Calculated properties

* bare W(110) slab, reaction Hf(NMe2)4 → C8H23HfN4* + H* (by C-H scission; Hf(NMe2)4 = tetrakis(dimethylamido)hafnium) at a full inhibitor layer of diethyl disulfide (bound by Et2S2 → 2 C2H5S*; 2.7 per nm²), less one molecule per cell,, 1.48 nm² cell, gas at 10 Pa: transition-state theory on r²SCAN+rVV10 (remark: not checked against measurements; an unconfirmed saddle; assumes that the H is carried off; with estimated vibrations) log10 of the site-normalized net reaction rate in s⁻¹ at 150 °C, with competing channels neglected -1.9, log10 of the site-normalized net reaction rate in s⁻¹ at 250 °C, with competing channels neglected -2.8, log10 of the site-normalized net reaction rate in s⁻¹ at 350 °C, with competing channels neglected -3.4
* bare TiN(100), reaction SiMe2(C2H4CF3)(NMe2) → C7H15F3NSi* + H* (by C-H scission, on the surface's metal atoms; SiMe2(C2H4CF3)(NMe2) = (dimethylamino)dimethyl(3,3,3-trifluoropropyl)silane), 1.16 nm² cell, gas at 10 Pa: transition-state theory on optB88-vdW//r²SCAN+rVV10 (remark: r2SCAN+rVV10 missed its lab check on sticking probabilities; assumes that the H is carried off) log10 of the site-normalized net reaction rate in s⁻¹ at 150 °C, with competing channels neglected -5.0, log10 of the site-normalized net reaction rate in s⁻¹ at 250 °C, with competing channels neglected -4.8, log10 of the site-normalized net reaction rate in s⁻¹ at 350 °C, with competing channels neglected -4.6, log10 of the site-normalized net reaction rate in s⁻¹ at 450 °C, with competing channels neglected -4.5
* amorphous MoO₃, OH coverage 4.1 nm⁻² (native MoOx model), reaction Ru(tmm)(CO)3 → Ru(tmm)(CO)2* + CO (Ru(tmm)(CO)3 = tricarbonyl(trimethylenemethane)ruthenium) at a full inhibitor layer of aniline (bound by aniline + OH* → C6H6N* + H2O; 2.7 per nm²), less one molecule per cell,, 1.46 nm² cell, gas at 10 Pa: transition-state theory on HSE06-D3(BJ)//r²SCAN+rVV10 (remark: not checked against measurements; a structure isn't fully relaxed; from a constrained structure, not a true saddle; one patch of a glass that a learned potential made; with estimated vibrations) log10 of the site-normalized net reaction rate in s⁻¹ at 150 °C, with competing channels neglected -14.3, log10 of the site-normalized net reaction rate in s⁻¹ at 250 °C, with competing channels neglected -11.5, log10 of the site-normalized net reaction rate in s⁻¹ at 350 °C, with competing channels neglected -9.5
* bare Ru(0001) slab, reaction Ru(EtCp)2 → C14H17Ru* + H* (by C-H scission; Ru(EtCp)2 = bis(ethylcyclopentadienyl)ruthenium) at a full inhibitor layer of FC6H4NH2 (bound by FC6H4NH2 → C6H5NF* + ½ H2; 2.5 per nm²), less one molecule per cell,, 1.57 nm² cell, gas at 10 Pa: transition-state theory on optB88-vdW//r²SCAN+rVV10 (remark: not checked against measurements; assumes that the H is carried off; with estimated vibrations) log10 of the site-normalized net reaction rate in s⁻¹ at 150 °C, with competing channels neglected 4.2, log10 of the site-normalized net reaction rate in s⁻¹ at 250 °C, with competing channels neglected 3.8, log10 of the site-normalized net reaction rate in s⁻¹ at 350 °C, with competing channels neglected 3.1
* amorphous HfO₂ with 6.7 OH/nm², reaction Si3H8 → SiH2(SiH3)* + SiH3*, 1.19 nm² cell, gas at 10 Pa: transition-state theory on HSE06-D3(BJ)//r²SCAN+rVV10 (remark: r2SCAN+rVV10 missed its lab check on sticking probabilities; a higher saddle may lie on the way; a lower path may exist; one patch of a glass that a learned potential made; other bonds change too; the product can fall back, so it assumes a further step that takes 1 s; with estimated vibrations) log10 of the site-normalized net reaction rate in s⁻¹ at 150 °C, with competing channels neglected -5.5, log10 of the site-normalized net reaction rate in s⁻¹ at 250 °C, with competing channels neglected -7.3, log10 of the site-normalized net reaction rate in s⁻¹ at 350 °C, with competing channels neglected -8.6, log10 of the site-normalized net reaction rate in s⁻¹ at 450 °C, with competing channels neglected -9.4
* clean NiAl(110), reaction Hf(NMe2)4 → C8H23HfN4* + H* (by C-H scission; Hf(NMe2)4 = tetrakis(dimethylamido)hafnium) at a full inhibitor layer of butanethiol (bound by BuSH → C4H9S* + ½ H2; 6.5 per nm²), less one molecule per cell,, 0.92 nm² cell, gas at 10 Pa: transition-state theory on optB88-vdW//r²SCAN+rVV10 (remark: not checked against measurements; a lower path may exist; a surface atom is drawn up, over an unknown barrier; from a constrained structure, not a true saddle; the final products' energy is unknown; the reference layer relaxed to a lower form; with estimated vibrations) log10 of the site-normalized net reaction rate in s⁻¹ at 150 °C, with competing channels neglected -46.4, log10 of the site-normalized net reaction rate in s⁻¹ at 250 °C, with competing channels neglected -38.9, log10 of the site-normalized net reaction rate in s⁻¹ at 350 °C, with competing channels neglected -33.7
* amorphous SiO2 with 4.1 OH per nm², reaction O-H* + RuO4 → O-RuO3(OH)* at a full inhibitor layer of (dimethylamino)dimethyl(octyl)silane (bound by SiMe2(nOct)(NMe2) + H* → SiC10H23* + C2H7N; 2.8 per nm²), 1.45 nm² cell, gas at 10 Pa: transition-state theory on r²SCAN+rVV10 (remark: not checked against measurements; an unconfirmed saddle; one patch of a glass that a learned potential made; the product can fall back, so it assumes a further step that takes 1 s; the slab has a lower form; with estimated vibrations) log10 of the site-normalized net reaction rate in s⁻¹ at 150 °C, with competing channels neglected -25.4, log10 of the site-normalized net reaction rate in s⁻¹ at 250 °C, with competing channels neglected -22.8, log10 of the site-normalized net reaction rate in s⁻¹ at 350 °C, with competing channels neglected -21.1
* Si(100)-(2×1), with one OH and one H on each dimer, and every OH on the same side of the row, reaction O-[C3H9Si]* + HfCl4 → O-HfCl3* + [C3H9Si]Cl at a full inhibitor layer of (dimethylamino)trimethylsilane (bound by SiMe3(NMe2) + H* → SiC3H9* + C2H7N; 3.4 per nm²), 1.18 nm² cell, gas at 10 Pa: transition-state theory on ωB97M-V//r²SCAN+rVV10 (remark: not checked against measurements; from a constrained structure, not a true saddle; the final products' energy is unknown; with estimated vibrations) log10 of the site-normalized net reaction rate in s⁻¹ at 150 °C, with competing channels neglected -33.9, log10 of the site-normalized net reaction rate in s⁻¹ at 250 °C, with competing channels neglected -27.6, log10 of the site-normalized net reaction rate in s⁻¹ at 350 °C, with competing channels neglected -23.4